Simulation summary

[WC] KReF6 (space group Fm-3m), under uniaxial strain of +3% in the [110] direction: spin polarization near E_F = 100 %, maximum local spin moment = 1.379 μ_B
[PBEsol+DMFT] VTaSiC3 (space group P3m1), under uniaxial strain of -1% in the [1-100] direction: largest persistent d-electron local moment in the paramagnet = 0.187 μ_B, highest instantaneous on-site magnetic moment of the d electrons = 1.700 μ_B, ratio of the quasiparticle effective mass to the band mass = 1.115